1. ZnBeO2 [I-42d], temperature: 300, bands: hse06, carriers: electrons, doping: 19: AMSET (r2SCAN's bands fitted to HSE06's, without spin-orbit coupling) AMSET electron drift mobility at T = 300 K 171 cm2/V·s, AMSET electron mobility along the second-best axis at 300 K 171 cm2/V·s, Fröhlich scattering fraction for electrons in the impurity-free crystal at 300 K 87 %, electron POP scattering rate at 300 K (undoped crystal) 22.4 per ps, AMSET carrier mobility at an n-type doping level of 10¹⁹ cm⁻³ and T = 300 K 96 cm2/V·s, electrical conductivity at an electron concentration of 10¹⁹ cm⁻³ and 300 K (AMSET) 153 S/cm
2. SrNi2P4 [Fddd]: DFT (r2SCAN) density ρ 4.68 g/cm3, formation energy with respect to competing phases -26 meV atom⁻¹, crystal binding energy relative to isolated atoms 4.25 eV/atom, electronic density of states at the Fermi level N(E_F) 0.34 per eV per atom
3. antiperovskite Co3SnC [Pm-3m]: DFT (r2SCAN) K_0 220 GPa
4. tetragonal ZnBeGe₂N₄ [I-4]: DFT (r2SCAN) K_0 197 GPa
5. cubic Ti₆Ga₂O [Fm-3m]: hybrid DFT (HSE06) calculated band gap 0.31 eV
6. antiperovskite Nd₃InN (211) surface [Pm-3m]: DFT (r2SCAN) surface energy γ 1.24 J/m²
7. rhombohedral CaGa₁₀O₁₆ [R3m]: DFT (r2SCAN) lattice thermal conductivity κ_a at 300 K from r2SCAN BTE calculations 3.97 W m-1 K-1, κ_L along b at 300 K (r2SCAN, phonon BTE) 3.97 W m-1 K-1, κ_L along c at 300 K (r2SCAN-BTE) 5.55 W m-1 K-1, Λ_50 at 300 K (phonon BTE, r2SCAN) 32.3 nm, isotope-pure κ_ph at T = 300 K, averaged over directions (BTE, r2SCAN) 4.51 W m-1 K-1, proportion of heat-carrying phonon scattering due to four-phonon interactions in an r2SCAN BTE calculation at 300 K 8.5 %
8. monoclinic Al₇BN₈ [Cm]: hybrid DFT (HSE06) net magnetic moment μ 0.00 Bohr magnetons per atom
9. orthorhombic Li₅Ga₆ (061) surface [Cmmm]: DFT (r2SCAN) surface energy γ 0.63 J/m²
10. RuAgSn4 [I422]: r2SCAN+rVV10 shear modulus μ 44 GPa, Young's modulus 117 GPa
11. trigonal Bi₂CoO₆ [P321]: DFT (r2SCAN) spectral width of the hyperbolic region 0.00 eV, chroma C* 8, CIELAB lightness 59, CIE a* 4, CIELAB b* 7, smallest principal value of ħω_p 1.29 eV
12. tetragonal CuCr₂O₄ [I4₁/amd]: Boltzmann equation in the hybrid HSE06 relative coherence contribution to the lattice thermal conductivity at 300 K (BTE, HSE06) 7.04 %, phonon ⟨Γ/ω⟩ at 300 K (HSE06, BTE) 2.20 %
13. Ca8N5 [F-43m]: G₀W₀@r2SCAN G0W0 quasiparticle lifetime of electrons 2 eV above the Fermi level 24.1 fs, G₀W₀ IMFP for 2 eV electrons 3.2 nm, G₀W₀ IMFP for 5 eV electrons 0.8 nm, G0W0 hole lifetime at 2 eV 4.4 fs, hole IMFP at 2 eV (G0W0) 0.51 nm
14. Sc3Ni2In3 [P-62m]: phonons alone in r2SCAN, at 300 K mean free path of conduction electrons at 300 K with the r2SCAN meta-GGA 5.6 nm
15. trigonal PtAg₂ [P-3m1]: DFT (r2SCAN) density ρ 13.93 g/cm3, formation energy with respect to competing phases 0 meV atom⁻¹, crystal binding energy relative to isolated atoms 3.85 eV/atom, electronic density of states at the Fermi level N(E_F) 0.35 per eV per atom
16. tetragonal Cr₃MnAl₂ [P4/mmm]: DFT (r2SCAN) largest local moment 2.97 μB, net magnetization 0.84 T, absolute value of the spin polarization at E_F 45 %
17. wurtzite MgTe: G₀W₀@r2SCAN (with r2SCAN's spin-orbit coupling added) calculated smallest direct gap from G0W0 with spin-orbit coupling 3.88 eV, calculated E_g,dir − E_g (G0W0+SOC) 0.00 eV
18. Sc3IrZn2 [Cmmm], (100) surface: DFT (r2SCAN) workfunction 3.72 eV
19. tetragonal YTi₂Al₄ [I4/mmm]: DFT (r2SCAN) density ρ 3.77 g/cm3, formation energy with respect to competing phases 26 meV atom⁻¹, crystal binding energy relative to isolated atoms 4.46 eV/atom, electronic density of states at the Fermi level N(E_F) 0.61 per eV per atom
20. tetragonal Zr₂Si [I4/mcm]: DFT-PBEsol phonon-limited resistivity along the most conductive direction at 300 K 11.75 uOhm cm, resistivity anisotropy ρ_max/ρ_min 2.48, ρ_ph(77 K) from Ziman's resistivity formula 2.40 uOhm cm, temperature coefficient of the phonon-limited resistivity at 300 K 0.379 % per K, Drude relaxation time at 300 K 19.9 fs, ħω_p (PBEsol) 3.55 eV
21. CrTiTaO6 [P42nm]: r2SCAN+U calculated band gap 2.28 eV
22. rhombohedral RaSiO₃ [R-3m]: hybrid DFT (HSE06) calculated band gap 4.62 eV
23. cubic Na₃LaO₃ [Pm-3m]: DFT (r2SCAN) r2SCAN electronic dielectric constant 3.37
24. orthorhombic BaNi₅Sb₃ [Cmcm]: Meep, on r2SCAN WGP extinction ratio at 365 nm 15.9 dB, wire-grid transmission for the passed polarisation at 365 nm 66 %
25. monoclinic KBaBP₂O₈ [Cc]: DFT (r2SCAN) density ρ 3.35 g/cm3, formation energy with respect to competing phases -16 meV atom⁻¹, crystal binding energy relative to isolated atoms 5.71 eV/atom; vs measured: KBaBP2O8 (tetragonal, I-42d): density = 3.378 g/cm³ (single crystal, calculated from X-ray cell)
26. CdZn4Se5 [I-4m2]: HSEsol (remark: without LO-TO splitting) highest-frequency Γ mode without LO–TO splitting 243 cm-1
27. monoclinic Pd₈AuTe₂ [C2/m]: DFT (r2SCAN) volume 16.9 Å³/atom
28. La2Mn2O3Se2 [I4/mmm]: DFT (r2SCAN) volume 18.0 Å³/atom
29. Ba3Ag2Au3 [P-62m]: r2SCAN+rVV10 shear modulus μ 17 GPa, Young's modulus 44 GPa
30. monoclinic Sc₅ZrN₄ [C2/m]: Meep, on r2SCAN WGP extinction ratio at 248 nm 27.1 dB, wire-grid transmission for the passed polarisation at 248 nm 47 %
31. Sr2Zr7O16 [R-3]: r2SCAN+rVV10 shear modulus μ 94 GPa, Young's modulus 242 GPa
32. CaFe2O4-type SrIn₂O₄: evGW0 from r2SCAN evGW0 direct band gap 4.17 eV; vs measured: band gap = 3.6 eV (tunnel structure)